First-principles data

The reaction [C7H17NO2Si]H* + Hf(NMe2)4 → [C7H17NO2Si]Hf(NMe2)3* + HNMe2 (Hf(NMe2)4 = tetrakis(dimethylamido)hafnium) at a full inhibitor layer of (3-aminopropyl)triethoxysilane (bound by APTES + H* → SiC7H18NO2* + C2H6O; 1.7 per nm²) on a-HfO₂ with an OH site density of 6.7 sites/nm² (A = 1.19 nm², P = 10 Pa) was studied in transition-state theory on ωB97M-V//r2SCAN+rVV10 (remark: not checked against measurements; one patch of a glass that a learned potential made; with estimated vibrations), where its Arrhenius activation energy of the reaction from the adsorbed state at 250 °C equals 0.73 eV, its base-10 logarithm of the unimolecular rate constant from the adsorbed state in s⁻¹ at 250 °C equals 5.0 and its log10 of the reactive sticking coefficient at 250 °C equals -5.2.
Within transition-state theory on rev-vdW-DF2//r2SCAN+rVV10, the reaction Ir(MeCp)(chd) → Ir(chd)* + MeCp* (Ir(MeCp)(chd) = (1,3-cyclohexadiene)(methylcyclopentadienyl)iridium) on Ru (0001), bare (A = 1.01 nm², P = 10 Pa) (remark: this method missed its lab check on sticking probabilities; a higher saddle may lie on the way; crowded by its periodic images; the adsorbed molecule has a nearly broken bond) is found to have a lg(r_net / s⁻¹) per site, competing pathways excluded, T = 150 °C of 4.1, a lg(r_net / s⁻¹) per site, competing pathways excluded, T = 250 °C of 4.1, a lg(r_net / s⁻¹) per site, competing pathways excluded, T = 350 °C of 4.0 and a lg(r_net / s⁻¹) per site, competing pathways excluded, T = 450 °C of 4.0.
Within transition-state theory on rev-vdW-DF2//r2SCAN+rVV10, the reaction Ru(EtCp)2 → Ru(EtCp)* + EtCp* (Ru(EtCp)2 = bis(ethylcyclopentadienyl)ruthenium) at a full inhibitor layer of (dimethylamino)dimethyl(octyl)silane (bound by SiMe2(nOct)(NMe2) → SiC12H28N* + ½ H2; 1.3 per nm²) on Cu (111), bare (A = 1.48 nm², P = 10 Pa) (remark: not checked against measurements; a surface atom is drawn up, over an unknown barrier; from a constrained structure, not a true saddle; the final products' energy is unknown; with estimated vibrations) is found to have a lg(r_net / s⁻¹) per site, competing pathways excluded, T = 150 °C of -35.5, a lg(r_net / s⁻¹) per site, competing pathways excluded, T = 250 °C of -28.8 and a lg(r_net / s⁻¹) per site, competing pathways excluded, T = 350 °C of -24.2.
Within r2SCAN+rVV10, the reaction [C2H5S]* + Mo(CO)6 → [C2H5S]Mo(CO)5* + CO at a full inhibitor layer of ethanethiol (bound by EtSH → C2H5S* + ½ H2; 5.0 per nm²), less one molecule per cell, on bare TiN(100) (1.78 nm² cell) (remark: not checked against measurements; other bonds change too) is found to have a reaction energy with the products still adsorbed, referenced to the separated reactants of 0.05 eV and a reaction energy between isolated reactants and isolated products of -0.45 eV.
The reaction HfCpCl3 → Hf(C5H5)Cl2* + Cl* (HfCpCl3 = trichloro(cyclopentadienyl)hafnium) at a full inhibitor layer of butanethiol (bound by BuSH → C4H9S* + ½ H2; 6.1 per nm²), less one molecule per cell, on W (110), bare (1.48 nm² surface unit cell) was studied in r2SCAN+rVV10 (remark: not checked against measurements; from a constrained structure, not a true saddle; the inhibitors move aside, over an unknown barrier; the reference layer relaxed to a lower form; the top may be a constrained point on the way into the layer), where its TS energy relative to separated reactants equals 1.32 eV.
The reaction O-[C3H9Si]* + NiCp2 → O-Ni(C5H5)* + [C3H9Si]C5H5 (NiCp2 = bis(cyclopentadienyl)nickel) at a full inhibitor layer of (dimethylamino)trimethylsilane (bound by SiMe3(NMe2) + H* → SiC3H9* + C2H7N; 2.8 per nm²) on a-SiO₂ with an OH site density of 4.1 sites/nm² (A = 1.45 nm², P = 10 Pa) was studied in transition-state theory on r2SCAN+rVV10 (remark: not checked against measurements; its electronic state is in doubt; one patch of a glass that a learned potential made; the slab has a lower form; with estimated vibrations), where its lg(r_net / s⁻¹) per site, competing pathways excluded, T = 150 °C equals -32.6, its lg(r_net / s⁻¹) per site, competing pathways excluded, T = 250 °C equals -26.3 and its lg(r_net / s⁻¹) per site, competing pathways excluded, T = 350 °C equals -22.1.
The reaction MoO2Cl2 → MoO2Cl* + Cl* at a full inhibitor layer of butyltrihydroxysilane (bound by Si(nBu)(OH)3 → SiC4H11O3* + ½ H2; 5.2 per nm²) on Mo (110), bare (1.54 nm² surface unit cell) was studied in optB88-vdW//r2SCAN+rVV10 (remark: not checked against measurements; the inhibitors move aside, over an unknown barrier; the reference layer relaxed to a lower form; the top may be a constrained point on the way into the layer), where its TS energy relative to separated reactants equals 1.36 eV.